DFT results

strontium nickel molybdate (Sr2NiMoO6) (I4/m, No. 87), +1% uniaxial strain along [100] | r2SCAN meta-GGA | electron band mass: 1.23 mₑ
ordered CuCl0.5I0.5 (P4mm, No. 99) | r²SCAN+D4 | formation energy: -0.4 eV per atom
ZrPbPBr, sheet, +1.6% biaxial strain in its plane | DFT (PBE) | D(E) averaged from about 0.2 eV below to about 0.2 eV above EF: 0.417 states/eV per atom | energy relative to the unstrained structure: 3.934 meV atom⁻¹ | average in-plane stress σ2D (+ tensile, − compressive): 1.323 N/m
t-tellurium, at 1.5 GPa | r²SCAN+rVV10 | softest optical mode frequency at q = 0 (negative if unstable): 88.02 cm⁻¹
SnPbSi6 (R3m, No. 160), -1% biaxial strain in the (0001) plane | optB88-vdW | energy relative to the unstrained structure: 2.356 meV atom⁻¹ | average in-plane stress (σxx + σyy)/2 (tensile > 0): -1.591 GPa
PdCo3 (R-3m, No. 166) | PW91 | D(E) averaged from about 0.2 eV below to about 0.2 eV above EF: 1.110 states/eV per atom | mean Fermi speed: 2.965 10⁵ m/s | near-EF spin polarization: -71.18 % | maximum local spin moment: 1.797 μB
HfWO5 (Pmc21) | rev-vdW-DF2 | density: 6.473 g/cc | average nearest-neighbor distance: 1.859 angstrom | length of lattice vector a: 3.528 angstrom | unit-cell parameter b: 11.61 angstrom | cell parameter along the c axis: 5.540 angstrom | avg. NN distance at the Hf site (4 neighbors): 1.968 angstrom
Ge2Sb2Se2Te3 (Cm, No. 8), +3% biaxial strain in the (001) plane | DFT (PBE) | d_max from Ge to its first coordination shell: 3.737 angstrom | lattice strain perpendicular to the (001) planes: -0.490 %
Sr2HfPbO6 (Fm-3m, No. 225) | r2SCAN meta-GGA (remark: without LO-TO splitting) | maximum zone-center phonon frequency (no LO-TO splitting): 818 cm⁻¹
Si2N2O (Cmc21) | DFT-LDA | hole eff. mass (directional harmonic avg.): 2.121 mₑ
YSc6InN8 (Cmmm, No. 65) | DFT (PBE) | d_max from Sc to its first coordination shell: 2.308 angstrom
Ba2CoZnS4 (P4/mmm, No. 123) | PET-OMat-S (machine-learned potential) | formation energy: -1.1 eV per atom